dimerized Si(100) slab (2×1 reconstruction, one terminal H per dimer atom), band of the rock of CH3 bonded to N (mixed with the rock of CH3 bonded to C; the higher in wavenumber of 2 such; one mode per cell) at the reacting site after the step Si-H* + Hf(NEtMe)4 → Si-NEtMe* + HfH(NEtMe)3, cell area 1.2 nm² by GGA-PBEsol (remark: the product may have lower forms) => harmonic wavenumber 1194 cm-1
(0001)-oriented β-Si₃N₄ with 6.0 NH₂ and 6.0 NH surface species per nm², band of the skeletal bend at C bonded to three C and Hf (mixed with the skeletal bend at CH bonded to two C and Hf; the lower in wavenumber of 2 such; 4 modes per cell) at the reacting site after the step N-H* + Hf(MeCp)2Me(OMe) → N-Hf(MeCp)2(OMe)* + CH4, cell area 1.5 nm² by r2SCAN+rVV10 (remark: such values missed their lab check in r2SCAN+rVV10; the product may have lower forms; less sure, as it couples to atoms that were held) => harmonic wavenumber (intensity-weighted mean) 345 cm-1, harmonic wavenumber with D in place of H 308 cm-1
α-cristobalite SiO₂(101) surface with 4.9 single silanol groups per nm², band of the O-H stretch of weakly hydrogen-bonded OH bonded to Si (2 modes per cell) at the reacting site after the step O-H* + Si(nPr)Cl3 → O-Si(nPr)Cl2* + HCl, cell area 1.6 nm² by r2SCAN+rVV10 (remark: such values missed their lab check in r2SCAN+rVV10; the product may have lower forms) => harmonic wavenumber (intensity-weighted mean) 3743 cm-1, harmonic wavenumber with D in place of H 2727 cm-1
(1̄11) facet of monoclinic HfO₂ hydroxylated to 2.3 terminal and 2.3 bridging OH sites per nm², band of the antisymmetric Hf-O stretch of O bonded to three Hf (mixed with the antisymmetric Hf-O stretch of O bonded to two Hf; skeletal bend at Hf bonded to seven O; one mode per cell) at the reacting site before the step (O)2HfCl2* + H2O → (O)2HfCl(OH)* + HCl (earlier: HfCl4 binds at O-H and loses Cl as HCl, then the grafted group loses Cl as HCl to another O-H), cell area 1.3 nm² by GGA-PBEsol (remark: such values missed their lab check in r2SCAN+rVV10; less sure, as it couples to atoms that were held) => harmonic wavenumber 608 cm-1